Computed values

PBEsol ΔSCF on r2SCAN geometries run on metal-insulator-metal stack (amorphous HfO2, W(110) electrodes, O excess of 6.2 atoms/nm²), W atom (bonded to 1 N at 2.08 Å, 1 O at 2.37 Å and 6 W at 2.65 to 3.23 Å; bonded to the added N; in the electrode's outer plane) at N on O's site (1.3 Å outside the electrode's outer plane) in a stack (remark: atoms' shifts narrowly missed their lab check; one small model of the interface; the stack has a lower, rebuilt form) finished: W 4f BE shift vs. the same atom without the defect = -0.02 eV, W 4f core-level shift in the initial-state approximation, with respect to the same atom in the absence of the defect = -0.05 eV, final-state (screening) contribution to the W 4f binding energy shift relative to the same atom in the defect-free structure = 0.03 eV